Calculations on yttrium iridium phosphide (YIr$_{2}$P$_{2}$) [P4/nmm, no. 129] with PET-MAD-S 1.6 (machine-learned potential) yield a G$_{VRH}$ of 72.74 GPa, a modulus of elasticity (Hill average) of 191.8 GPa, a single-crystal elastic constant C11 of 246.3 GPa, a single-crystal elastic constant C12 of 131.8 GPa, a single-crystal elastic constant C13 of 137.8 GPa and a single-crystal elastic constant C33 of 278.7 GPa.